Simulation summary

Calculations on a surface Si atom (bonded to 3 Si, and to Cl of the adsorbate; 0.3 Å below the adsorbate-free surface's top heavy atom) beside reacted SiCl4 (split into Cl3Si (on Si) and Cl (on Si)) on bare Si(100), with buckled dimers (p(2×2)) (coverage 0.85 per nm²) with PBEsol ΔSCF on r²SCAN+rVV10 geometries (remark: its lab check passed, but had no case like this; other products may be lower) yield a Si 2p3/2 BE (vs. E_vac of the adsorbate-free surface, one-point calibration to experiment) of 105.12 eV and a Si 2p3/2 CLS relative to the substrate component of 0.78 eV.

With HSE06 ΔSCF on r²SCAN+rVV10 geometries, we obtain for a Si atom (in C4H12NSi; bonded to 2 H and N, and to O of the surface) of the adsorbed product of the step O-H* + SiH2(NEt2)2 → O-SiH2(NEt2)* + HNEt2 on (101) surface of α-cristobalite SiO2 with a single-silanol density of 4.9 nm⁻² (surface coverage 0.61 nm⁻²) (remark: its lab check passed, but had no case like this; the product may have lower forms) a Si 2p3/2 BE (vs. E_vac of the adsorbate-free surface, one-point calibration to experiment) of 107.47 eV and a Si 2p3/2 CLS relative to the substrate component of -1.22 eV.